With DFT-PBEsol, we obtain for B solute diffusion in the bcc W lattice (remark: the same calculation in r2SCAN missed its lab check) an E(substitutional B) − E(most stable B state there) of 0.40 eV and an energy of the B interstitial relative to the lowest-energy B configuration there of 0.00 eV.